## pristine platinum (111) substrate, surface Pt atom (bonded to 9 Pt, and to Hf of the adsorbate; 0.1 Å above the adsorbate-free surface's top heavy atom; one of 2 alike) beside intact adsorbed Hf(NMe2)4, at a coverage of 0.94/nm²
RPBE ΔSCF on r²SCAN+rVV10 geometries results
remark: its lab check passed, but had no case like this
Pt 4f7/2 BE (vs. EF, one-point calibration to experiment): 70.97 eV
Pt 4f7/2 CLS relative to the substrate component: -0.09 eV

## amorphous oxide with a metal composition of In:Ga:Zn = 1:3:6, O atom (bonded to 1 In, 1 Ga and 2 Zn; 3.55 Å from the defect) at interstitial H (charge +1; as a hydroxyl; nearest metals Zn at 2.2 Å, Zn at 2.4 Å, Ga at 2.4 Å, In at 2.7 Å and Zn at 2.8 Å)
r²SCAN results
remark: not checked against measurements; a learned potential made the glass; without the cell's charged background, about 0.2 eV higher per unit of positive charge; with the core hole its sign may differ
ΔEB(O 1s, initial state) with respect to the pristine-film O average: 0.26 eV
initial-state O 1s core-level binding energy shift relative to the same atom in the defect-free structure: 0.11 eV

## monolayer AgSbP2Se6 in the CuInP2S6 structure, uniform polarization reversal at fixed lattice
GGA-PBEsol results
remark: not checked against measurements
switching energy barrier: 37.55 meV per 10-atom cell

## monoclinic ZrO2(-111) hydroxylated to 4.5 bridged OH groups/nm², Cl atom (bonded to Al, and to Zr of the surface; accepting an H bond from O) of intact adsorbed AlMe2Cl, at a coverage of 0.75/nm²
HSE06 ΔSCF on r²SCAN+rVV10 geometries results
remark: its lab check passed, but had no case like this; partly dissociated, with a bond stretched by over 18%; a bond of the surface opens
Cl 2p3/2 binding energy (referenced to the vacuum level of the adsorbate-free surface, calibrated to one measured line): 202.68 eV

## polar orthorhombic HfO2 [Pca21, no. 29], V_{O}–Mg_{Hf} complex, charge +1, spin 1/2, on the O site with 3 Hf at a mean 2.10 Å, about C1 symmetry, nucleus: O with 3 Hf at 2.04 to 2.23 Å, 2.56 Å from the atom with the most spin
HSE results
remark: this charge is never the stable one; the electron may be partly the host's own
¹⁷O A-tensor eigenvalue of smallest magnitude: -0.69 MHz
¹⁷O principal hyperfine coupling constant (middle by magnitude): -0.93 MHz
largest-magnitude principal value of the ¹⁷O hyperfine tensor: -44.2 MHz
A_iso^core(¹⁷O): 12.1 MHz

## fully strained Al0.25Ga0.75N epilayer on GaN(0001), N atom (bonded to 4 Ga at 1.93 to 1.97 Å; 3.2 Å from the defect's centre; 4.2 Å into the GaN from the interface at the Ga face (0001) of GaN) at an N vacancy (charge +1; 4.2 Å into the GaN from the interface at the Ga face (0001) of GaN) in a stack
HSE06 ΔSCF results
remark: atoms' shifts narrowly missed their lab check; one small model of the interface; the alloy is an ordered stand-in
defect-induced shift in the N 1s binding energy of the same atom: 0.40 eV

## beta-Ga2O3 [C2/m], Si on Ga's site next to Zn on Ga's site, charge 0, at a 4-fold site of Ga, C1 symmetry, local vibrational mode: the 4th highest of 4, mostly of atoms other than the defect's Si
r²SCAN results
remark: its lab check passed, but had no case like this; may lie within the host's longitudinal optical band
harmonic wavenumber: 819 cm^-1

## β-Si3N4(0001) with 6.0 NH2 and 6.0 NH per nm², after adding 5.3 HCl per nm², one impact of a neutral 25 eV Ar atom, incident along the normal, on a line that passes 1.56 Å from Cl 2.5 Å above the top and 0.60 Å from H 0.7 Å above the top, slab at 0 K, depths below the host's highest atom, negative above it
r²SCAN molecular dynamics results
remark: one trajectory, not a mean
nearest-neighbor distance of the projectile at t = 1.2 fs: 3.67 Å
nearest-neighbor distance of the projectile at t = 7.1 fs: 3.09 Å
nearest-neighbor distance of the projectile at t = 13 fs: 2.56 Å
nearest-neighbor distance of the projectile at t = 19 fs: 2.15 Å
nearest-neighbor distance of the projectile at t = 25.3 fs: 2.02 Å
nearest-neighbor distance of the projectile at t = 32.1 fs: 2.28 Å